First-principles data

compound & space group & case & experiment & theory & remark & result \\
\hline
Sn2Zr3Se8 & C2/m & - & - & DFT-PBEsol & - & Hill shear modulus 15.84 GPa; Young's modulus (Voigt–Reuss–Hill average) 42.31 GPa; VRH Poisson's ratio 0.336; longitudinal acoustic velocity (polycrystalline average) 3.440 km s⁻¹; polycrystalline transverse sound velocity 1.710 km s⁻¹ \\
(010) Au1 In1 Te3 Zr1 surface & Cmcm & d_slab = 7.5 Å & - & DFT-r2SCAN & - & density of states N(E) averaged over approximately E_F ± 0.2 eV 0.101 states/eV per atom \\
Cd1 O8 Si2 Zn3 & Imm2 & Sn_Si center, site fraction 1/4 & - & mBJ & - & theoretical width of the largest electronic gap close to E_F 3.146 eV; theoretical E_LUMO − E_HOMO 3.146 eV \\
Be4 Hg2 Se3 Te5 Zn2 & Cm & - & - & DFT-r2SCAN & - & hole effective mass (harmonic mean over directions) 0.320 m_e; excess enthalpy over a mechanical mixture of P3m1 Be2HgZnTe4 and P3m1 Be2HgZnSe4 18.01 meV per atom \\
Pt2 Se4 Te2 Zr1 & P3m1 & - & - & vdW-DF3-opt2 & - & density of states N(E) averaged over approximately E_F ± 0.4 eV 0.280 states/eV per atom \\
NaLiZnO2 & C2/m & - & - & DFT-PBEsol & - & average volume per atom 11.5 A^3/atom \\
Fe2 Te1 & P-3m1 & In_Fe center (10-fold site), site fraction 1/16 & - & rVV10 & - & substitutional energy 1.45 eV \\
Ca1 Mg1 Sb2 & - & (100)-cut slab, t_film ≈ 9 Å, surface ∥ parent {100}_tet, Li replacing the outermost Mg & - & DFT-HSE06 & - & theoretical band gap E_g 0.00 eV \\
Sr3Al2Ge4 & C2/m & Tl substituting for Al, 1 in 6 & - & DFT-PBEsol & - & substitutional energy 0.85 eV \\
Au7CuIn2Sb2 & Fmmm & Zn substituting for Au (6-fold site), 1 in 14 & - & DFT (LDA) & doubtful: it includes the strain energy of another functional's geometry & substitutional energy 0.40 eV \\
(100) Fe1 Hf4 surface & I4/m & d_slab = 3.8 Å & - & DFT-r2SCAN & - & surface energy γ 2.08 J/m² \\
Ag2 Cd1 Se3 Si1 Te1 & Cm & Cu_Cd center, site fraction 1/4 & - & DFT-PBEsol & - & substitutional energy 1.01 eV \\
MoNi2 & - & (001) film, about 8 Å thick ({0001} on the underlying hexagonal axes), with Pd for the outermost Ni & - & DFT-r2SCAN & - & vacuum work function 5.18 eV \\
In1 Zn12 & I4/mmm & Ga_Zn center (site 3 of 3), dopant: Ga, 4.17% & - & DFT-PBEsol & - & density of states N(E) averaged over approximately E_F ± 0.4 eV 0.299 states/eV per atom \\
Si1 Ta2 & I4/mcm & Cd_Si center, site fraction 1/8 & - & DFT-HSE06 & - & density of states N(E) averaged over approximately E_F ± 0.4 eV 0.445 states/eV per atom \\
Ag2 In2 S6 Si1 & Cc & Al_Si center, site fraction 1/4 & - & DFT (LDA) & doubtful: it includes the strain energy of another functional's geometry & substitutional energy 0.11 eV \\
(10-10) Hf2 Zr7 surface & P-62m & d_slab = 22.4 Å & - & DFT-PBEsol & - & surface energy γ 1.83 J/m² \\
Co1 Fe3 Ni6 Pd2 & Pm & Ga_Fe center (next to 9 Ni and 3 Pd), site fraction 1/6 & - & DFT-HSE06 & - & density of states N(E) averaged over approximately E_F ± 0.4 eV 0.228 states/eV per atom; degree of spin polarisation around E_F -16.49 %; total magnetization of the cell 31.89 μB; largest on-site spin moment 3.585 μB \\
NiPtO3 & R-3 & - & - & DFT-r2SCAN & not the ground state & largest on-site spin moment 1.631 μB \\
CaGeO3 perovskite & Pnma & - & - & PBEsol0 & - & theoretical width of the largest electronic gap close to E_F 4.923 eV; theoretical E_LUMO − E_HOMO 4.923 eV \\
Ag1 Bi1 Mg1 & - & (110)-cut slab, approximately 12 Å thick & - & DFT (LDA) & - & vacuum work function 4.33 eV \\
Pt2Se3Te & Pm & sheet, 3 layers & - & DFT (LDA) & - & theoretical band gap E_g 0.00 eV \\
Ag1 B1 C4 N1 P3 & R3m & - & - & DFT-r2SCAN & doubtful: the cell and its end members may not have kept one structure & excess enthalpy over a mechanical mixture of P-43m AgBC4N4 and P-43m AgBC4P4 -23.35 meV per atom \\
B1 CaO & - & - & band gap 6.9 eV (direct, optical) & HSEsol & - & theoretical width of the largest electronic gap close to E_F 5.209 eV; theoretical E_LUMO − E_HOMO 5.209 eV \\